Computed values

According to Boltzmann equation in PET-MAD, on a structure that the potential relaxed and DFT didn't, As2BaBe2 [I4/mmm] (temperature: 300) has a κC/(κP + κC) at room temperature (phonon BTE, ML potential) of 1.54 %, a 4-phonon scattering normalised by total scattering for heat-transporting modes at room temperature (phonon Boltzmann equation, MLFF) of 11.2 %, a MFP below which phonons contribute 50% of κ_lat at room temperature (ML potential, BTE) of 19.1 nm, an aa component of the lattice thermal conductivity tensor at room temperature (phonon Boltzmann equation, ML interatomic potential) of 8.60 W/mK, a lattice thermal conductivity along the b axis at room temperature from the Boltzmann transport equation with a machine-learning potential of 8.60 W/mK and a κL,c(300 K) from MLIP + phonon BTE of 3.65 W/mK.

According to Boltzmann equation in PET-MAD, on a structure that the potential relaxed and DFT didn't, α-Al2O3 [R-3c] (temperature: 300) has a κC/(κP + κC) at room temperature (phonon BTE, ML potential) of 2.29 %, a 4-phonon scattering normalised by total scattering for heat-transporting modes at room temperature (phonon Boltzmann equation, MLFF) of 3.9 %, a MFP below which phonons contribute 50% of κ_lat at room temperature (ML potential, BTE) of 38.4 nm, an aa component of the lattice thermal conductivity tensor at room temperature (phonon Boltzmann equation, ML interatomic potential) of 29.96 W/mK, a lattice thermal conductivity along the b axis at room temperature from the Boltzmann transport equation with a machine-learning potential of 29.96 W/mK and a κL,c(300 K) from MLIP + phonon BTE of 33.92 W/mK. Measurements on Al2O3 (R-3c) find a thermal conductivity of 0.3 W/(cm K), or 30 W/(m K) (corundum, in the basal plane, 298 K) and a thermal conductivity of 35 W/(m K) (α (sapphire), single crystal, along c).